According to r2SCAN on r2SCAN+rVV10 geometries, the reaction Ge-Se + HCl → Ge-Cl + H-Se of one molecule with one Ge-Se bond in GeSe (amorphous) (for the bond with the lowest-energy transition state found) (remark: barely checked against measurements; a learned potential made the glass; probably about 0.2 eV too low, to judge by coupled cluster on molecules; the molecule may have easier ways to react; the attacked bond doesn't fully break) has an activation energy E<sub>a</sub> from the lowest-energy pre-reaction state at the bond of 0.82 eV.

According to PBEsol on r2SCAN geometries, a lattice Al atom given an initial recoil energy in aluminum nitride (AlN) in #186 (wurtzite, PKA bonded to 4 N, 192-atom supercell at 0 K, recoil along [-0.52 1 -0.48 0.13], 41° from the nearest bond direction, impact parameter 0.4 Å to the Al atom 3.1 Å ahead, single trajectory at 61.6 eV recoil energy) (remark: not checked against measurements) has a maximum potential energy along the trajectory relative to the perfect crystal of 43.87 eV.

At the rev-vdW-DF2 level, solid Au(C12H27P)(C6H9) (C12H27P has SMILES CC(C)(C)P(C(C)(C)C)C(C)(C)C, C6H9 has SMILES [C-]#CC(C)(C)C) (molecular crystal, space group Pna2_1, Z = 4) (remark: this method missed its lab check on differences between like compounds; melting and decomposition are ignored; this method overstates metal-organics' vapor pressures, on average over tenfold; a very soft mode may overstate the entropy and pressure; this functional's sublimation energies depend on the pseudopotentials) shows a base-10 logarithm of the vapor pressure in Pa at 25 °C of -7.0, a base-10 logarithm of the vapor pressure in Pa at 150 °C of 0.2, a base-10 logarithm of the vapor pressure in Pa at 200 °C of 2.0, a base-10 logarithm of the vapor pressure in Pa at 250 °C of 3.5 and a sublimation temperature at 1 Torr vapor pressure of 476 K.

At the r2SCAN + one-dimensional multiphonon theory with HSE06 coupling level, magnesium on the boron site in boron nitride (BN) in #216 (net magnetization 1 μB (q = 0), 0 μB (q = -1)) (remark: depends on the cell's size; from an extrapolated curve; near or past the s-wave limit, so it only shows fast capture; such values missed their lab check badly, and real capture can be far faster) shows a hole-capture cross section of the -1 charge state at 300 K, direct multiphonon process of 2.1e-13 cm².

At the r2SCAN+rVV10 level, W(CO)6 adsorbed on hydroxylated monoclinic HfO2(001), with 7.6 bridging OH per nm² (coverage 0.95 per nm², intact) shows a shortest O(adsorbate)-Hf(surface) bond length of 3.03 Å, a length of the shortest O-H···O H-bond, measured from the surface H atom to the acceptor of 2.26 Å and a largest change in tungsten-carbon bond length on adsorption of -0.022 Å.

According to r2SCAN+rVV10, polar orthorhombic (Pca21) Hf0.5Zr0.5O2 with Ba on 3.12% of the cation sites and compensating vacancies on 1.56% of the O sites ((001) film at -2% biaxial strain, one quasi-random Zr16Hf15BaO63 cell, lowest unconstrained path found for polarization reversal in 32 formula units) has a volume per cation at the transition state of 33.00 Å³ and a calculated bandgap energy (at the transition state) of 4.41 eV.

According to HSE06 on r2SCAN geometries, rhodium interstitial in amorphous GeS<sub>2</sub> (q = 0, average of the lowest-energy sites of the cells) (remark: not checked against measurements; a learned potential made the glass; the guest binds to a flaw of the glass in some cells; the glass settled further in some cells) has a solution energy relative to a free rhodium atom of -4.92 eV.

At the r2SCAN meta-GGA level, Ag solute in titanium monosilicide (TiSi) in #62 (rich limits from the elemental reference phases or the onset of spontaneous vacancy formation, neglecting secondary compound phases) (remark: not checked against measurements) shows an equilibrium interstitial diffusion activation energy Q in the Ti-rich limit, measured from its lowest-energy site of 6.01 eV and an equilibrium interstitial diffusion activation energy Q in the Si-rich limit, measured from its lowest-energy site of 4.99 eV.

At the rev-vdW-DF2 with spin-orbit coupling level, the MoSe<sub>2</sub> monolayer supported on a polar α-In<sub>2</sub>Se<sub>3</sub>-like In<sub>2</sub>S<sub>3</sub> monolayer (2×2 overlayer on a (√3×√3)R30° polar substrate strained to fit, octahedral side up, substrate P↓ (away from MoSe<sub>2</sub>)) (remark: not checked against measurements; rough, as the gap is nearly or fully closed) shows a calculated bandgap energy of 0.00 eV.

According to r2SCAN+rVV10//rev-vdW-DF2, the reaction Ir(C2H4)2(Cp)* → Ir(cyclo[CCHCHCHCH])(C2H4)2* + H* on Ir(211) precovered with 1.6 (Cp) per nm² (supercell area of 1.82 nm²) (remark: the same calculation in rev-vdW-DF2 missed its lab check on clean surfaces' barriers) has a transition-state energy relative to the gas-phase reactant of -3.27 eV and a ΔE<sub>a</sub>,app (covered − clean), with gas-phase reference states of 1.28 eV.

According to PBEsol ΔSCF on r2SCAN+rVV10 geometries, a Cl atom (bonded to Ge of the surface; one of 2 alike) of reacted Cl2 (split into 2 × Cl (on Ge)) on Ge(100)-(2×1) with the dangling bond of every dimer atom saturated by one H (coverage 0.78 × 10¹⁴ cm⁻²) (remark: other products may be lower) has a Cl 2p3/2 binding energy (referenced to the vacuum level of the adsorbate-free surface, calibrated to one measured line) of 203.18 eV.

At the rev-vdW-DF2 level, a 2-atom Sb cluster on α-cristobalite SiO2(101) with 2.4 OSiMe3 and 2.4 OH per nm² (lowest form found, unreacted with the surface) (remark: the same calculation in r2SCAN+rVV10 missed its lab check; an atom lies within the surface; may include a change of the surface itself; includes the cost of raising sunken adatoms to the surface) shows an E<sub>b</sub>/n relative to isolated adatoms (positive = attractive) of 1.56 eV and a binding energy of one atom to the rest of the adsorbed cluster, relative to an isolated adatom (positive if bound) of 3.12 eV.

According to r2SCAN with a full core hole, an O atom (neighbours Ga at 1.91 Å (which has 4 O), Ga at 1.94 Å (5 O), Ga at 2.02 Å (4 O), Zn at 2.35 Å (4 O)) in amorphous GaZnO_x (Ga/Zn = 1/2) (quenched sample #7, defects: none, rearranged to lower energy, broadening: 1 eV, energy calibration: measured ZnO peak) (remark: such values missed their lab check; a learned potential made the glass) has an oxygen K-edge photoabsorption onset (defined by σ reaching 0.25 Mb) of 532.76 eV, an O K-edge XAS intensity-weighted average energy (IWAE, 528–548 eV) of 538.61 eV, a photon energy of the 1st of 2 absorption maxima at the oxygen K edge of 534.8 eV and a position of the 2nd of 2 oxygen K-edge absorption peaks of 537.7 eV.

At the r2SCAN meta-GGA level, an O atom (neighbours Ga at 1.86 Å (which has 4 O), Ga at 1.99 Å (3 O), Ga at 2.15 Å (5 O), Ga at 2.20 Å (5 O); 3.99 Å from the defect) at an O vacancy holding one H (charge 0; as H on metal; the missing O was bonded to 2 Ga and 1 Zn; nearest metals Ga at 1.6 Å, Zn at 2.1 Å, Ga at 2.8 Å, Ga at 3.1 Å and Ga at 3.2 Å) in amorphous GaZnO_x (Ga/Zn = 5/1) (remark: a learned potential made the glass; this form is never the stable one in HSE06) shows a s-orbital spin population in the atom's PAW sphere of 0.009 electrons and a p-orbital spin population in the atom's PAW sphere of 0.047 electrons.

According to r2SCAN meta-GGA, Li_Ti at the unstable stacking fault along the 1/3[-12-10] slip path on (10-10) in titanium (Ti) in #194 (remark: this method probably overstates the magnetism) has a d<sub>NN</sub>(Li), site closest to fault plane of 2.67 Å and a d<sub>NN</sub>(Li) far from the fault of 2.865 Å.

According to r2SCAN-D4//ωB97X-D3(BJ), the homogeneous gas-phase protolytic reaction between InH<sub>2</sub>F and H<sub>2</sub> producing InH<sub>3</sub> and HF (remark: the same calculation in ωB97M-V missed its lab check on activation energies; the saddle lies below the separated products) has a Δ‡H at 298 K (singlet PES, referenced to separated reactants) of 66.0 kJ/mol.